Crystal	Symmetry	Case	Functional	Remark	Net magnetic moment [μB per atom]	measured
tetragonal Fe3Co3Pd2	P4mm	at p = 9 GPa	PBEsol	-	1.72	-
tetragonal CrCoPt6	P4mm	-	HSEsol	-	0.00	-
rhombohedral Fe3NiSi4	R3	at p = 7.5 GPa	LAK	-	0.27	-
tetragonal MnNi2Ga	P4/mmm	-	PBEsol+SOC	-	1.06	MnNi2Ga (Fm-3m): saturation moment per atom = 1.04 μB
tetragonal SrMnAgP	P4/nmm	-	r2SCAN	-	0.56	-
tetragonal MnMo	P4/nmm	-	BEEF-vdW	not the ground state	0.72	-
rhombohedral SrNiSb2O6	R3	-	HSE06	-	0.20	-
hexagonal Co3N	P6_322	(10-10) plane strained biaxially by -0.8%	HSE06	-	1.00	-
tetragonal MnPd8	I4/mmm	FM	LDA	-	0.54	-
tetragonal Pt4CoAl5	P4/mmm	-	r²SCAN+SOC	-	0.09	-
cubic K2MnI6	Fm-3m	-	PBEsol	-	0.35	-
CaCrF6	R-3	-	BEEF-vdW	-	0.25	-
PbMnC2O6	R-3m	-	optB88-vdW	-	0.50	-
V3Mn2ReCo3Pt3	P-1	-	optPBE-vdW	doubtful	0.26	-
IrCo8	I4/mmm	-	vdW-DF-cx	-	1.41	-
monoclinic AlVCl4I2	C2/m	-	rVV10	-	0.25	-